Calculated properties

TlAsSe2 (P21) | r2SCAN | net magnetic moment μ: 0.00 μB per atom
L21 Fe2TiSi | r²SCAN+rVV10 | density ρ: 6.97 g/cm3 | energy above the convex hull of competing phases: -50 meV per atom | energy of cohesion: 5.45 eV atom⁻¹
GaAs doped to 10^18 cm⁻³ with zinc and grown at 650 °C with the anion chemical potential a fraction 0.5 of the way from the anion-poor to the anion-rich limit | HSE (33% exact exchange) defect energies in mass action | log10 of the free hole concentration p in cm⁻³: 17.92 | solute supersaturation Δμ: -0.608 eV
strontium complexed with oxygen in Al4Ga32N36 | HSE06 with charge correction, and PBE+U band edges corrected to HSE06 | energy level above the valence-band maximum (VBM): 0.7160 eV | emitted photon energy hν: 2.30 eV